First-principles data

Calculations on V<sub>2</sub>CAsP (space group P2/m, monoclinic) with HSE06+D3(BJ) (remark: doubtful: the cell and its end members may not have kept one structure) yield a mixing enthalpy with respect to R-3m V<sub>2</sub>CAs<sub>2</sub> and R-3m V<sub>2</sub>CP<sub>2</sub> of 0.974 meV atom⁻¹.